Q: What does DFT-r2SCAN give for Cu substituting for Al at the Σ5 (310)[001] symmetric tilt grain boundary in L12 Al3Sc (substituting for Al 2.5 Å from the boundary plane, one solute atom per 1.06 nm²) (remark: not checked against measurements)?
A: The solute segregation energy, referenced to a substitutional site in bulk Al3Sc (negative values favour segregation) is -0.29 eV.

Task: estimate the DFT-r2SCAN result for sulfur on Sc sites in the Al3Sc(111) / N-terminated WC-type TaN(0001) coincidence interface (solute on the most compressed Sc site, one per 0.87 nm², 1:4 cell match, 0° rotation, TaN strain -1.6% and -1.6%) (remark: not checked against measurements; an idealized interface, with no sites tried inside the TaN; the solute relaxes over 1 Å off that site).
Answer: solute segregation energy, referenced to a substitutional site in bulk Al3Sc (negative values favour segregation) -0.39 eV

Q: What does RPBE give for S substituting for Al at the coincidence interface of Al3Sc(111) with N-terminated TiN(111) (areal solute density 1/0.87 nm⁻², commensurate 1:4 surface cells, θ = 0°, ε(TiN) = -3.4%, -3.4%) (remark: not checked against measurements; an idealized interface, with no sites tried inside the TiN)?
A: The min E_seg vs. substitutional solute in bulk Al3Sc (E_seg < 0: segregation favored) is -0.42 eV.